Cs2PuO3 in Cmc21 by r2SCAN shifted to the HSE06 gap -> refractive index at 589 nm (along a) 1.81, refractive index at 589 nm (along b) 1.90, refractive index at 589 nm (along c) 1.93
MgAu5Ga intermetallic in P4/mmm, no. 123 by r²SCAN -> mean Bader charge (Mg) 1.66 e, mean Bader charge (Au) -0.49 e, mean Bader charge (Ga) 0.80 e
HfNb3 intermetallic in Immm, no. 71 by r²SCAN -> unscreened plasma energy of free electrons 6.31 eV, least unscreened plasma energy over polarisations 5.77 eV, lowest plasmon 13.10 eV, plasmonic quality −ε1/ε2 at 633 nm 0.63, sunlight absorbed by an opaque piece 31 %, daylight through a 10 nm film 29 %
VW5Mo2 intermetallic in I4/mmm, no. 139 by r²SCAN -> mean interband ε2 from 800 to 2500 nm 30
Nb3TeBr3Cl4 in P3m1, no. 156 by r2SCAN+rVV10 -> electron mass (in the ab plane) 5.9 m_e, electron mass (along c) 1.4 m_e
α-Ga4GeO8 in C2/m by r²SCAN -> electron mass (along b) 0.27 m_e, electron mass (at 11° from c) 0.29 m_e, electron mass (at 11° from the normal to the bc plane) 0.32 m_e
V2Rh3Pd intermetallic in Cmmm, no. 65 by r²SCAN -> width of hyperbolic range 0.00 eV, mean interband ε2 from 800 to 2500 nm 70
Cs2RuCl4F2 in I4/mmm by r2SCAN+rVV10 shifted to the HSE06 gap -> refractive index at 589 nm (across c) 1.85, refractive index at 589 nm (along c) 1.71